Computed values

crystal; space group; method; result
LaTiNbGe2; I-4m2; r²SCAN; "field gradient Vzz (Ge) 9.52 ×10²¹ V/m²; field gradient's asymmetry (Ge) 0.09; quadrupole coupling size (Ge) 45.1 MHz; highest NQR line (Ge) 7.52 MHz"
tetragonal AgAuAl2Te4; I-42m; r2SCAN+rVV10; "field gradient Vzz (Te) -23.3 ×10²¹ V/m²; field gradient's asymmetry (Te) 0.58"